DFT results

Within vdW-DF-cx, Ir3Te8 in P2/m is found to have a net magnetization of 0.0 μ_B/atom.

Within r²SCAN0, La2W3O12 in P-421m is found to have a computed band gap of 7.1 eV.